DFT results

1. PdBaBN (P4/nmm): DFT-r2SCAN density ρ 6.74 g/cm³, signed distance to the hull of all other phases (positive above) 95 meV atom⁻¹, E$_{coh}$ per atom 5.16 eV atom⁻¹, D(E$_{F}$) 0.14 per eV per atom
2. ordered CsGa$_{0.5}$Al$_{0.5}$Se$_{2}$ (C2): DFT-HSE06 theoretical minimum direct band gap 3.57 eV, theoretical SOC-corrected band gap 3.55 eV
3. intermetallic Li$_{4}$Ru$_{6}$Ga$_{2}$Al$_{5}$ (I4/mmm): DFT-r2SCAN elastic shear modulus 46 GPa, E-modulus 111 GPa
4. RaCu2ThS4 (P21): DFT-r2SCAN density ρ 6.33 g/cm³, signed distance to the hull of all other phases (positive above) 91 meV atom⁻¹, E$_{coh}$ per atom 4.86 eV atom⁻¹